Simulation summary

* FeCo8Se4S4 (space group I4/mmm): PET-OMat-S (machine-learned potential) (remark: doubtful: the cell and its end members may not have kept one structure) energy of mixing from FeCo8S8 and FeCo8Se8 in the Fm-3m structure 12.99 meV/atom